Simulation summary

compound & system & theory & remark & min. d(N–Mo), adsorbate N to surface Mo [Å] \\
\hline
Hf(NEtMe)4 adsorbed on bare Mo(110) & adsorbed without dissociation, 0.65/nm² & rev-vdW-DF2 & - & 2.30 \\
NH$_{3}$ on clean β-Mo$_{2}$N(001) & adsorbed without dissociation, 0.69/nm² & vdW-DF2 & the surface is metastable, as it has a lower form & 2.34 \\